First-principles data

bixbyite In2O3 (Ia-3), Al on In's site next to Mo on In's site, charge +1, spin 1, on the In site with 6 O at a mean 2.18 Å and the In site with 6 O at a mean 2.19 Å, about C1 symmetry, nucleus: In with 6 O at 2.13 to 2.26 Å, 3.39 Å from the atom with the most spin; hybrid DFT (HSE06) (remark: rough, as it's sensitive to the k-mesh; the isotropic part lacks core polarization); principal ¹¹⁵In hyperfine value (smallest in size) 106 MHz; principal ¹¹⁵In hyperfine value (middle in size) 106 MHz; principal ¹¹⁵In hyperfine value (largest in size) 113 MHz